formula, system, method, remark, result
amorphous In-Ga oxide (In:Ga = 1:2), "In atom (bonded to 5 O; 3.05 Å from the defect) at interstitial H (charge +1; as a hydroxyl; nearest metals Ga at 2.3 Å, Ga at 2.4 Å, In at 2.5 Å, Ga at 3.0 Å and In at 3.0 Å)", HSE06 on r2SCAN geometries, "such values missed their lab check, which had only other elements; a learned potential made the glass", ¹¹⁵In NQCC (C_Q) 308 MHz
a-In-Zn-O (cation ratio In:Zn = 2:1), "In atom (bonded to 6 O; to 5 O without the defect; 2.85 Å from the defect) at interstitial H (charge +1; as a hydroxyl; nearest metals In at 2.6 Å, In at 2.6 Å, In at 2.9 Å, In at 3.4 Å and In at 3.5 Å)", r2SCAN, "such values missed their lab check, which had only other elements; a learned potential made the glass", ¹¹⁵In NQCC (C_Q) -264 MHz; EFG tensor asymmetry 0.65
amorphous In-Ga-Zn oxide (In:Ga:Zn = 2:1:2), "In atom (with a share of the trapped electrons; neighbours O at 2.11, 2.13, 2.14 and 2.39 Å; nearest metal Ga at 3.00 Å; 1.9 Å from the defect) at an O vacancy (charge 0; the missing O was bonded to 2 In and 2 Ga; nearest metals In at 1.9 Å, Ga at 2.1 Å, Ga at 2.2 Å, In at 2.4 Å and Zn at 2.9 Å)", HSE06 on r2SCAN geometries, "such values missed their lab check, which had only other elements; a learned potential made the glass; it may ionize in a larger cell", ¹¹⁵In NQCC (C_Q) -81 MHz; EFG tensor asymmetry 0.25
amorphous InGaZnO_x (In/Ga/Zn molar ratio 3/1/1), "In atom (bonded to 5 O; 3.99 Å from the defect) at an O vacancy holding one H (charge -1; as H on metal; the missing O was bonded to 2 In and 2 Zn; nearest metals Zn at 1.7 Å, In at 1.9 Å, Zn at 2.2 Å, In at 2.4 Å and Zn at 3.3 Å)", HSE06 on r2SCAN geometries, "such values missed their lab check, which had only other elements; a learned potential made the glass; it may ionize in a larger cell; metals trap two of the electrons, and in HSE06 such forms are almost never as stable as charge +1", ¹¹⁵In NQCC (C_Q) 199 MHz
amorphous InGaZnO_x (In/Ga/Zn molar ratio 4/1/1), "In atom (bonded to 6 O; 3.80 Å from the defect) at an O vacancy holding one H (charge +1; as H on metal; the missing O was bonded to 2 In, 1 Ga and 1 Zn; nearest metals Ga at 1.6 Å, Zn at 2.1 Å, In at 2.4 Å, In at 2.5 Å and Ga at 3.2 Å)", LAK on r2SCAN geometries, "such values missed their lab check, which had only other elements; a learned potential made the glass", ¹¹⁵In NQCC (C_Q) 158 MHz
amorphous InGaZnO_x (In/Ga/Zn molar ratio 5/1/6), "In atom (bonded to 5 O; to 6 O without the defect; 3.47 Å from the defect) at interstitial H (charge +1; as a hydroxyl; nearest metals Ga at 2.4 Å, In at 2.6 Å, Zn at 2.9 Å, In at 3.1 Å and In at 3.2 Å)", HSE06 on r2SCAN geometries, "such values missed their lab check, which had only other elements; a learned potential made the glass", ¹¹⁵In NQCC (C_Q) 195 MHz
amorphous In-Zn oxide (In:Zn = 5:1), "In atom (bonded to 5 O; 3.71 Å from the defect) at an O vacancy (charge +2; the missing O was bonded to 3 In and 1 Zn; nearest metals Zn at 2.1 Å, In at 2.4 Å, In at 2.5 Å, In at 2.6 Å and In at 3.1 Å)", HSE06 on r2SCAN geometries, "such values missed their lab check, which had only other elements; a learned potential made the glass", ¹¹⁵In NQCC (C_Q) 217 MHz
amorphous In-Zn oxide (In:Zn = 1:5), "In atom (bonded to 6 O; to 5 O without the defect; 3.50 Å from the defect) at interstitial H (charge -1; as a hydroxyl; nearest metals Zn at 2.4 Å, Zn at 2.6 Å, Zn at 2.7 Å, Zn at 2.9 Å and Zn at 3.0 Å)", LAK on r2SCAN geometries, "such values missed their lab check, which had only other elements; a learned potential made the glass; it may ionize in a larger cell; metals trap two of the electrons, and in HSE06 such forms are almost never as stable as charge +1; the sign means little, as η is near 1", ¹¹⁵In NQCC (C_Q) 198 MHz
am-In2O3, "In atom (bonded to 5 O; 3.13 Å from the defect) at an O vacancy holding one H (charge -1; as H on metal; the missing O was bonded to 4 In; nearest metals In at 1.9 Å, In at 2.2 Å, In at 2.4 Å, In at 2.4 Å and In at 3.4 Å)", HSE06 on r2SCAN geometries, "such values missed their lab check, which had only other elements; a learned potential made the glass; it may ionize in a larger cell; metals trap two of the electrons, and in HSE06 such forms are almost never as stable as charge +1; includes a lasting rearrangement of the glass", ¹¹⁵In NQCC (C_Q) 262 MHz
amorphous In-Ga oxide (In:Ga = 1:1), "In atom (bonded to 6 O; 3.52 Å from the defect) at an O vacancy holding two H (charge +2; as one H on metal and a hydroxyl; the missing O was bonded to 3 In and 1 Ga; nearest metals In at 2.0 Å, In at 2.2 Å, Ga at 2.4 Å, In at 2.8 Å and In at 3.8 Å)", r2SCAN, "such values missed their lab check, which had only other elements; a learned potential made the glass", ¹¹⁵In NQCC (C_Q) -98 MHz; EFG tensor asymmetry 0.16
melt-quenched amorphous InGaZnO4 (quench rate 3 K/ps), "In atom (bonded to 5 O; 3.56 Å from the defect) at an O vacancy (charge +2; the missing O was bonded to 2 In and 1 Ga; nearest metals In at 2.0 Å, Ga at 2.1 Å, Ga at 2.5 Å, In at 2.7 Å and Ga at 3.3 Å)", LAK on r2SCAN geometries, "such values missed their lab check, which had only other elements; a learned potential made the glass", ¹¹⁵In NQCC (C_Q) -295 MHz
amorphous InGaZnO_x (In/Ga/Zn molar ratio 1/1/2), "In atom (bonded to 6 O; 2.88 Å from the defect) at interstitial H (charge +1; as a hydroxyl; nearest metals Ga at 2.4 Å, Zn at 2.5 Å, Ga at 2.7 Å, Zn at 2.8 Å and In at 2.9 Å)", LAK on r2SCAN geometries, "such values missed their lab check, which had only other elements; a learned potential made the glass; the sign means little, as η is near 1", ¹¹⁵In NQCC (C_Q) -215 MHz
amorphous In-Ga oxide (In:Ga = 1:5), "In atom (bonded to 5 O at 2.08 to 2.13 Å), defect-free, quenched sample 7", LAK on r2SCAN geometries, "such values missed their lab check, which had only other elements; a learned potential made the glass", ¹¹⁵In NQCC (C_Q) 158 MHz
amorphous In-Ga-Zn oxide (In:Ga:Zn = 2:1:3), "In atom (bonded to 6 O; 3.50 Å from the defect) at an O vacancy holding one H (charge -1; as H on metal; the missing O was bonded to 2 In and 2 Zn; nearest metals Zn at 1.5 Å, In at 1.7 Å, Zn at 2.1 Å, In at 2.5 Å and In at 3.5 Å)", LAK on r2SCAN geometries, "such values missed their lab check, which had only other elements; a learned potential made the glass; it may ionize in a larger cell; metals trap two of the electrons, and in HSE06 such forms are almost never as stable as charge +1", ¹¹⁵In NQCC (C_Q) 105 MHz
amorphous In-Ga oxide (In:Ga = 2:1), "In atom (bonded to 5 O at 2.08 to 2.15 Å), defect-free, quenched sample 8", r2SCAN with semicore states, "such values missed their lab check, which had only other elements; a learned potential made the glass", ¹¹⁵In NQCC (C_Q) 236 MHz
amorphous InGaZnO_x (In/Ga/Zn molar ratio 2/1/1), "In atom (bonded to 6 O; 3.14 Å from the defect) at interstitial H (charge -1; as a hydroxyl; nearest metals Zn at 2.6 Å, In at 2.7 Å, In at 3.0 Å, In at 3.1 Å and In at 3.1 Å)", LAK on r2SCAN geometries, "such values missed their lab check, which had only other elements; a learned potential made the glass; metals trap two of the electrons, and in HSE06 such forms are almost never as stable as charge +1; includes a lasting rearrangement of the glass; the sign means little, as η is near 1", ¹¹⁵In NQCC (C_Q) 136 MHz